HSE06 gives the InAs/GaSb(001) heterojunction a valence band offset ΔEv (positive if lower in GaSb) of -0.42 eV and a conduction band offset ΔEc (positive if lower in GaSb) of -0.87 eV.